Computed values

Ti5V5Si6 (Amm2) was studied in DFT-r2SCAN, where its g(EF) equals 0.59 per eV per atom. Within r²SCAN shifted to the HSE06 gap, Ag2BiZnF8 (P2/m) is found to have a calculated onset energy in excess of the band gap Eg of 0.13 eV, an E_onset (direct absorption, α = 10/μm) of 0.59 eV, an α at 589 nm (direct transitions only) of 1.1 per μm and a theoretical maximum power conversion efficiency of a 0.5 μm thick solar cell from direct absorption of 8.9 %. Li4Pd2TlGe (P-4m2) was studied in DFT-r2SCAN, where its volume equals 15.1 A^3/atom. Sc8P3S4 (C2/m) was studied in DFT-r2SCAN, where its elastic shear modulus equals 66.2 GPa, its Young's modulus (Y) equals 162 GPa, its transverse contraction ratio equals 0.22, its mass density equals 3.39 g/cm³, its bulk modulus equals 97.0 GPa and its A^U equals 0.41. Th6PSe3S2 (C2/m) was studied in r²SCAN+rVV10, where its hyperbolic bandwidth equals 0.00 eV and its average interband ε₂ between 800 and 2500 nm equals 34. Ti3OCl7 (Cm) was studied in r²SCAN+U+rVV10, where its magnetic moment equals 0.00 μB per atom. Within DFT-r2SCAN, BaNiGe3 (I4mm) is found to have an average QTAIM charge of Ba of 1.21 e, an average QTAIM charge of Ni of -0.33 e and an average QTAIM charge of Ge of -0.29 e. Y8IrPd2 (C2/m) was studied in DFT-r2SCAN, where its DOS at the Fermi level (SOC included) equals 0.87 per eV per atom. C17H14CuN5S (P-1) was studied in r²SCAN+rVV10, where its elastic tensor component C11 equals 27.2 GPa, its elastic tensor component C12 equals 8.8 GPa, its elastic tensor component C13 equals 15.8 GPa, its elastic tensor component C22 equals 16.9 GPa, its elastic tensor component C23 equals 10.8 GPa and its elastic tensor component C33 equals 25.4 GPa. TiNi9Sn2 (P4/mmm) was studied in DFT-r2SCAN, where its imaginary part of the interband dielectric function at 3 eV equals 14 and its imaginary part of the interband dielectric function at 5 eV equals 6.8. Within r²SCAN+rVV10, Sb4PTe7 (P-3m1) is found to have an imaginary part of the interband dielectric function at 3 eV of 9.7 and an imaginary part of the interband dielectric function at 5 eV of 2.3. Cu2MnV3(PO4)6 (P1) was studied in r²SCAN+U, where its shortest P–O bond length equals 1.49 Å, its shortest V–O bond length equals 1.83 Å, its shortest Mn–O bond length equals 1.87 Å and its shortest Cu–O bond length equals 2.02 Å.